Calculations on Gd₈Sn₃O₈ (space group C2/m, no. 12) with r2SCAN yield a states at the Fermi level per eV per atom of its element (Gd 5d) of 0.044, a states at the Fermi level per eV per atom of its element (Gd 4f) of 0.007, a states at the Fermi level per eV per atom of its element (Sn 5s) of 0.014, a states at the Fermi level per eV per atom of its element (Sn 5p) of 0.17 and a states at the Fermi level per eV per atom of its element (O 2p) of 0.006.
With r2SCAN, we obtain for Sc3RhGa3Sn2 (space group P-62m) a states at the Fermi level per eV per atom of its element (Sc 3d) of 0.54, a states at the Fermi level per eV per atom of its element (Rh 4d) of 0.19, a states at the Fermi level per eV per atom of its element (Ga 4s) of 0.017, a states at the Fermi level per eV per atom of its element (Ga 4p) of 0.11, a states at the Fermi level per eV per atom of its element (Sn 5s) of 0.008 and a states at the Fermi level per eV per atom of its element (Sn 5p) of 0.082.
With r2SCAN, we obtain for Sc₃Ir₂Ga₄ (space group C2/m, no. 12) a states at the Fermi level per eV per atom of its element (Sc 3d) of 0.54, a states at the Fermi level per eV per atom of its element (Ir 5d) of 0.38, a states at the Fermi level per eV per atom of its element (Ga 4s) of 0.027 and a states at the Fermi level per eV per atom of its element (Ga 4p) of 0.30.
Calculations on Sc₁₁Ag₄In₉ (space group Cmmm, no. 65) with r2SCAN yield a states at the Fermi level per eV per atom of its element (Sc 3d) of 0.90, a states at the Fermi level per eV per atom of its element (Ag 4d) of 0.069, a states at the Fermi level per eV per atom of its element (In 5s) of 0.030 and a states at the Fermi level per eV per atom of its element (In 5p) of 0.24.
With r2SCAN, we obtain for Zr₂CoIr₃Si₄ (space group P4̄m2, no. 115) a states at the Fermi level per eV per atom of its element (Zr 4d) of 0.77, a states at the Fermi level per eV per atom of its element (Co 3d) of 0.50, a states at the Fermi level per eV per atom of its element (Ir 5d) of 0.34 and a states at the Fermi level per eV per atom of its element (Si 3p) of 0.21.
Calculations on RbMnNpS₄ (space group P2₁/m, no. 11) with r2SCAN+rVV10 yield a states at the Fermi level per eV per atom of its element (Mn 3d) of 0.14, a states at the Fermi level per eV per atom of its element (Np 6d) of 0.035, a states at the Fermi level per eV per atom of its element (Np 5f) of 0.35 and a states at the Fermi level per eV per atom of its element (S 3p) of 0.091.
With r2SCAN+rVV10, we obtain for Ba₆RhIn (space group C2/m, no. 12) a states at the Fermi level per eV per atom of its element (Ba 5d) of 0.63, a states at the Fermi level per eV per atom of its element (Rh 4d) of 0.095, a states at the Fermi level per eV per atom of its element (In 5s) of 0.024 and a states at the Fermi level per eV per atom of its element (In 5p) of 1.06.
Calculations on Y₂Cu₃Al₉ (space group C2/c, no. 15) with r2SCAN yield a states at the Fermi level per eV per atom of its element (Y 4d) of 0.66, a states at the Fermi level per eV per atom of its element (Cu 3d) of 0.11 and a states at the Fermi level per eV per atom of its element (Al 3p) of 0.22.
Calculations on CaPt₂Zn₃ (space group P6/mmm, no. 191) with r2SCAN yield a states at the Fermi level per eV per atom of its element (Ca 3d) of 0.24, a states at the Fermi level per eV per atom of its element (Pt 5d) of 0.20 and a states at the Fermi level per eV per atom of its element (Zn 3d) of 0.011.
With r2SCAN, we obtain for CaZr₂Zn₆ (space group P6/mmm, no. 191) a states at the Fermi level per eV per atom of its element (Ca 3d) of 0.47, a states at the Fermi level per eV per atom of its element (Zr 4d) of 0.82 and a states at the Fermi level per eV per atom of its element (Zn 3d) of 0.009.
With r2SCAN, we obtain for Sc₂Hf₂N₃ (space group C2/m, no. 12) a states at the Fermi level per eV per atom of its element (Sc 3d) of 0.38, a states at the Fermi level per eV per atom of its element (Hf 5d) of 0.63 and a states at the Fermi level per eV per atom of its element (N 2p) of 0.071.
Calculations on ScMgCu₄Zn₂ (space group P4/mmm, no. 123) with r2SCAN yield a states at the Fermi level per eV per atom of its element (Sc 3d) of 1.09, a states at the Fermi level per eV per atom of its element (Cu 3d) of 0.091 and a states at the Fermi level per eV per atom of its element (Zn 3d) of 0.007.
Calculations on HfPtZn₁₁ (space group C2/m, no. 12) with r2SCAN yield a states at the Fermi level per eV per atom of its element (Hf 5d) of 1.05, a states at the Fermi level per eV per atom of its element (Pt 5d) of 0.25 and a states at the Fermi level per eV per atom of its element (Zn 3d) of 0.008.
With r2SCAN, we obtain for Nd₃Au₆Sn₅ (space group Pmmn, no. 59) a states at the Fermi level per eV per atom of its element (Nd 5d) of 0.62, a states at the Fermi level per eV per atom of its element (Au 5d) of 0.082, a states at the Fermi level per eV per atom of its element (Sn 5s) of 0.054 and a states at the Fermi level per eV per atom of its element (Sn 5p) of 0.30.
With r2SCAN, we obtain for Ti₃Pd₄As₄ (space group Pm, no. 6) a states at the Fermi level per eV per atom of its element (Ti 3d) of 0.45, a states at the Fermi level per eV per atom of its element (Pd 4d) of 0.087, a states at the Fermi level per eV per atom of its element (As 4s) of 0.004 and a states at the Fermi level per eV per atom of its element (As 4p) of 0.076.
Calculations on FeAlB (space group Pmma, no. 51) with r2SCAN yield a states at the Fermi level per eV per atom of its element (Fe 3d) of 0.69, a states at the Fermi level per eV per atom of its element (Al 3p) of 0.062 and a states at the Fermi level per eV per atom of its element (B 2p) of 0.15.
With r2SCAN, we obtain for ScPt₂Al₄ (space group Pnma, no. 62) a states at the Fermi level per eV per atom of its element (Sc 3d) of 0.88, a states at the Fermi level per eV per atom of its element (Pt 5d) of 0.17 and a states at the Fermi level per eV per atom of its element (Al 3p) of 0.34.
With r2SCAN, we obtain for U₂SbO₂ (space group I4/mmm, no. 139) a states at the Fermi level per eV per atom of its element (U 6d) of 0.13, a states at the Fermi level per eV per atom of its element (U 5f) of 1.52, a states at the Fermi level per eV per atom of its element (Sb 5s) of 0.003, a states at the Fermi level per eV per atom of its element (Sb 5p) of 0.17 and a states at the Fermi level per eV per atom of its element (O 2p) of 0.064.
Calculations on Pd₆Cu₅Si (space group Cmmm, no. 65) with r2SCAN yield a states at the Fermi level per eV per atom of its element (Pd 4d) of 0.13, a states at the Fermi level per eV per atom of its element (Cu 3d) of 0.089 and a states at the Fermi level per eV per atom of its element (Si 3p) of 0.30.
With r2SCAN, we obtain for Ba₂RhPt₄Sb₃ (space group P4̄m2, no. 115) a states at the Fermi level per eV per atom of its element (Ba 5d) of 0.39, a states at the Fermi level per eV per atom of its element (Rh 4d) of 1.40, a states at the Fermi level per eV per atom of its element (Pt 5d) of 0.40, a states at the Fermi level per eV per atom of its element (Sb 5s) of 0.045 and a states at the Fermi level per eV per atom of its element (Sb 5p) of 0.46.
With r2SCAN, we obtain for CaY₅Pd₆ (space group Immm, no. 71) a states at the Fermi level per eV per atom of its element (Ca 3d) of 0.29, a states at the Fermi level per eV per atom of its element (Y 4d) of 0.67 and a states at the Fermi level per eV per atom of its element (Pd 4d) of 0.14.
Calculations on Pd₇Pt₅ (space group Cm, no. 8) with r2SCAN yield a states at the Fermi level per eV per atom of its element (Pd 4d) of 1.33 and a states at the Fermi level per eV per atom of its element (Pt 5d) of 1.52.
With r2SCAN, we obtain for LaZn₂As₂ (space group P3̄m1, no. 164) a states at the Fermi level per eV per atom of its element (La 5d) of 0.86, a states at the Fermi level per eV per atom of its element (La 4f) of 0.13, a states at the Fermi level per eV per atom of its element (Zn 3d) of 0.009, a states at the Fermi level per eV per atom of its element (As 4s) of 0.020 and a states at the Fermi level per eV per atom of its element (As 4p) of 0.15.
With r2SCAN, we obtain for Na₃Cr₂PaSe₆ (space group C2/m, no. 12) a states at the Fermi level per eV per atom of its element (Cr 3d) of 0.63, a states at the Fermi level per eV per atom of its element (Pa 6d) of 0.063, a states at the Fermi level per eV per atom of its element (Pa 5f) of 0.96 and a states at the Fermi level per eV per atom of its element (Se 4p) of 0.12.
Calculations on Ag₂VF₈ (space group C2/m, no. 12) with r2SCAN+rVV10 yield a states at the Fermi level per eV per atom of its element (Ag 4d) of 0.41, a states at the Fermi level per eV per atom of its element (V 3d) of 0.037 and a states at the Fermi level per eV per atom of its element (F 2p) of 0.047.
With r2SCAN, we obtain for BiMgRh₂O₆ (space group R3, no. 146) a states at the Fermi level per eV per atom of its element (Bi 6s) of 0.32, a states at the Fermi level per eV per atom of its element (Bi 6p) of 0.089, a states at the Fermi level per eV per atom of its element (Rh 4d) of 0.86 and a states at the Fermi level per eV per atom of its element (O 2p) of 0.33.
Calculations on Ce₂CoRu (space group Pmmn, no. 59) with r2SCAN yield a states at the Fermi level per eV per atom of its element (Ce 5d) of 0.63, a states at the Fermi level per eV per atom of its element (Ce 4f) of 0.76, a states at the Fermi level per eV per atom of its element (Co 3d) of 0.29 and a states at the Fermi level per eV per atom of its element (Ru 4d) of 0.18.
With r2SCAN, we obtain for BaCaLa₂In₄ (space group R3̄m, no. 166) a states at the Fermi level per eV per atom of its element (Ba 5d) of 0.60, a states at the Fermi level per eV per atom of its element (Ca 3d) of 0.31, a states at the Fermi level per eV per atom of its element (La 5d) of 0.77, a states at the Fermi level per eV per atom of its element (La 4f) of 0.12, a states at the Fermi level per eV per atom of its element (In 5s) of 0.042 and a states at the Fermi level per eV per atom of its element (In 5p) of 0.46.
With r2SCAN, we obtain for Ca₃Ga₂ (space group P4/mbm, no. 127) a states at the Fermi level per eV per atom of its element (Ca 3d) of 0.49, a states at the Fermi level per eV per atom of its element (Ga 4s) of 0.020 and a states at the Fermi level per eV per atom of its element (Ga 4p) of 0.72.
Calculations on MnCoAs (space group Pnma) with r2SCAN yield a states at the Fermi level per eV per atom of its element (Mn 3d) of 0.22, a states at the Fermi level per eV per atom of its element (Co 3d) of 0.41, a states at the Fermi level per eV per atom of its element (As 4s) of 0.014 and a states at the Fermi level per eV per atom of its element (As 4p) of 0.077.
With r2SCAN+rVV10, we obtain for CsInH (space group R-3m) a states at the Fermi level per eV per atom of its element (In 5s) of 0.00, a states at the Fermi level per eV per atom of its element (In 5p) of 0.057 and a states at the Fermi level per eV per atom of its element (H 1s) of 0.00.
With r2SCAN, we obtain for TaW₅ (space group C2/m, no. 12) a states at the Fermi level per eV per atom of its element (Ta 5d) of 0.28 and a states at the Fermi level per eV per atom of its element (W 5d) of 0.27.